Simulation summary

Zr6RhPd (R-3) by DFT-r2SCAN => σ_abs/V for a small spherical nanoparticle in water at λ = 400–700 nm 15 μm²/μm³, σ_abs/V for a small spherical nanoparticle in water at λ = 700–1350 nm 3.6 μm²/μm³
KH₂S₄ (P1, triclinic) by r2SCAN+rVV10 => effective mass m_n* for electrons 2° away from [110] 0.82 m_e, effective mass m_n* for electrons 32° away from [11̄0] 19 m_e
Cu₂Mn₃Ti(PO₄)₆ (P1, triclinic) by r2SCAN+U => net magnetic moment μ 0.14 μB per atom
LiAcP₄O₁₂ (C2/c, monoclinic) by DFT-r2SCAN => mean Bader effective charge Q_B of Li 0.91 e, mean Bader effective charge Q_B of Ac 2.49 e, mean Bader effective charge Q_B of P 3.88 e, mean Bader effective charge Q_B of O -1.58 e